Formula; Space group; System; observed; Functional; Remark; Result
MoNi₂Rh; Pmm2, No. 25; F in an interstitial position (Fᵢ); -; DFT-r2SCAN; -; "binding energy of one added F atom -0.38 eV; volume that one added F atom takes up 11.4 Å³; change of the cell's net moment with one F atom added 1.3 μB"
La₇Ga₁₆WO₃₆; Cm, No. 8; -; -; DFT-r2SCAN; -; energy of formation -2.5 eV/atom
Na₃TlFe₂O₆(131) surface; C2/m, No. 12; -; -; r2SCAN+U; -; surface energy 0.6 J/m2
Zr₃N₄; Pnma, No. 62; Pb-for-Zr substitution (Pb_Zr); -; the study of a defect (r2SCAN, against HSE06's band edges); -; defect's formation energy in mid-gap, under the growth that favours it 4.12 eV
rock-salt TiC(100) surface; Fm3̄m, No. 225; -; -; BEEF-vdW, on RPBE's structures; -; adsorption energy of H by BEEF-vdW -0.39 eV
GeTe₂(011̄1) surface; P3̄m1, No. 164; -; -; r2SCAN+rVV10; -; surface energy 0.4 J/m2
InGa₂AlO₆(201̄) surface; Cm, No. 8; -; -; DFT-r2SCAN; -; surface energy 1.0 J/m2
rock-salt ThC; Fm3̄m, No. 225; -; formation enthalpy = -125 kJ/mol (NaCl type); DFT-r2SCAN; -; energy of formation -0.4 eV/atom
Ba2RhCu; P63/mmc; -; -; vdW-DF-cx; -; "density 5.50 g/cm³; energy above competing phases -38 meV/atom; states at Fermi level 0.31 per eV per atom"
NaTl-type NaIn; -; -; -; DFT-r2SCAN; -; mean energy of a set of vacancies 0.12 eV
Mg₆Se₅S; C2/m, No. 12; -; -; DFT-r2SCAN; -; "density 3.96 g/cm³; energy above competing phases 16 meV/atom; cohesive energy 3.65 eV/atom"
Y₁₁AuF₃₆; P1, No. 1; -; -; DFT-r2SCAN; -; calculated band gap 1.7 eV
Rh₃Ge; I4/mcm, No. 140; -; -; DFT-r2SCAN; -; net moment 0.0 μB/atom
YHf₂N₃; P6₃/mmc, No. 194; -; -; DFT-r2SCAN; -; calculated band gap 0.0 eV
Sr2CeO4; Pbam; -; -; a calculation of effective masses (r2SCAN on HSE06's structure, without spin-orbit coupling); -; "electrons' distance to the next band at their edge 0.00 eV; holes' least distance to the next band, among the states near their edge 0.01 eV; hole mass in the lightest direction 3.73 mₑ; hole mass in the heaviest direction 4.39 mₑ; distance from the holes' edge to the other spin's 0.00 eV; holes' distance to the next band at their edge 0.11 eV"
CuPO₃(112̄0) surface; R3̄, No. 148; -; -; DFT-r2SCAN; perhaps lowered by a distortion; surface energy 0.4 J/m2
Li₇Ni₅V₆O₂₄; P1̄, No. 2; -; -; r2SCAN+U; -; energy of formation -2.1 eV/atom
RbLiZn₂O₃(210) surface; P4₂/mnm, No. 136; -; -; r2SCAN+rVV10; -; surface energy 1.0 J/m2
Hg₂CdTe₂S; Cmc2₁, No. 36; Zn in an interstitial position (Znᵢ); -; a hydrogen-like model (on r2SCAN+rVV10's band mass); a hydrogen-like estimate; "defect's donor level, below the conduction-band bottom 0.00 eV; defect's deepest level, from the nearer band edge 0.01 eV"
Ni₂Si(100) surface; Pnma, No. 62; -; -; DFT-r2SCAN; -; adsorption energy of whole CO2 in r2SCAN -0.45 eV
InAlSb2; P-4m2; -; -; an optimally tuned hybrid (PBE-based, with a spin-orbit correction); -; calculated excess of the least direct gap over the band gap, by the optimally tuned hybrid 0.00 eV
Zr₅NiSn₃(101̄0) surface; P6₃/mcm, No. 193; no spin; -; DFT-r2SCAN; -; work function 4.3 eV
MgCdSi₂As₄(102) surface; I4̄, No. 82; -; -; DFT-r2SCAN; -; surface energy 0.7 J/m2
Ni₄TiGeO₈; F4̄3m, No. 216; -; -; r2SCAN+U; -; "largest atomic moment 1.69 μB; magnetisation 0.00 T; lead of parallel spins over the best other order -2 meV per magnetic atom"
Sr₂GeO₄(001) surface; I4/mmm, No. 139; -; -; DFT-r2SCAN; -; ionization energy 3.9 eV
Hf4GaC2; R-3m; -; -; DFT-r2SCAN; -; energy of formation -0.8 eV/atom
Bi₂Si₂O₇(100) surface; P2₁/c, No. 14; -; -; DFT-r2SCAN; -; surface energy 0.6 J/m2
Ag₈Ga₇AlTe₈S₈; P1, No. 1; -; -; HSEsol; -; "calculated band gap with spin-orbit coupling 1.58 eV; density 5.52 g/cm³; energy above competing phases 40 meV/atom"
Ni₅Ga₆; Immm, No. 71; -; -; DFT-r2SCAN; -; "density 8.51 g/cm³; energy above competing phases 43 meV/atom; cohesive energy 4.03 eV/atom; states at Fermi level 0.40 per eV per atom"
Y₃Ir₂In₃; P6̄2m, No. 189; -; -; DFT-r2SCAN; -; volume 23 Å³/atom
BaGa₁₂O₁₉(101̄2) surface; P6₃mc, No. 186; -; -; DFT-r2SCAN; may be polar; surface energy 1.8 J/m2
BaGaN(210) surface; P4/nmm, No. 129; -; -; DFT-r2SCAN; perhaps lowered by a distortion; surface energy 0.5 J/m2